Simulation summary

Crystal  Space group  Case  Functional  Calculated band gap [eV]
tetragonal Al7PSb6  I-4m2, #119  under uniaxial strain of +1% in the [100] direction  r2SCANh  1.6
monoclinic Pd5S (palladium sulfide)  C2/m, #12  -  r²SCAN  0.0